DFT results

| Crystal | Symmetry | Method | Remark | ΔH_mix relative to YLuS₃ (Cmcm) and YScS₃ (Cmcm) [meV/atom] |
|---|---|---|---|---|
| Y₂LuScS₆ | C2/m | AM05 | doubtful: it includes the strain energy of another functional's geometry | 1.648 |